a Si dangling bond (backed by two Si and one O) with Al in place of the Si near the interface of SiO2 on Si0.75Ge0.25(001) strained to Si, 0.8 Å into the Si0.75Ge0.25 from interface 2
functional: HSE
remark: one site in one model; a hybrid's energy for a metal is a doubtful reference; not checked against measurements
passivation reaction energy (negative if exothermic) exchanging atoms with fcc Al and Si (Fermi level at mid-gap of Si0.75Ge0.25): -1.22 eV